DFT results

1. Sr2IrH5 (I4mm, #107): PBEsol E_f -0.64 eV/atom
2. Na2TaBiSe6 (R-3, #148): PET-OMat-S (machine-learned potential) (remark: doubtful: it relaxed to a cell whose proportions differ from the given one's by over 8%) E_f -0.49 eV/atom
3. LiPtPd2 (P4/mmm, #123): PBEsol near-Fermi-level density of states (DOS, window half-width ≈ 0.2 eV) 0.781 states/eV per atom, Fermi velocity averaged over the Fermi surface 3.879 10⁵ m/s, isotropic shear modulus μ (Hill approximation) 65.31 GPa, isotropic Young's modulus in the Voigt–Reuss–Hill (VRH) scheme 173.2 GPa, elastic constant C11 215.7 GPa, elastic constant C12 123.2 GPa
4. Cd6LaSc (P4/mmm, #123): r2SCAN density ρ 7.728 g/cc, mean distance to the closest neighbouring atom 3.062 Å, a-axis length 5.029 Å, unit-cell edge length c 7.292 Å, average distance from the Cd site to the atoms in its nearest-neighbour shell 3.292 Å